Simulation summary

We ran DFT-r2SCAN on an In atom (bonded to 5 O; 3.49 Å from the defect) at interstitial H (charge +1; as a hydroxyl; nearest metals Ga at 2.3 Å, In at 2.7 Å, In at 2.8 Å, Ga at 2.8 Å and In at 3.0 Å) in InGaZnO4 (amorphous) (remark: such values missed their lab check, which had only other elements; a learned potential made the glass) and found that its quadrupole coupling C_Q of ¹¹⁵In is -263 MHz and its field-gradient asymmetry η is 0.61.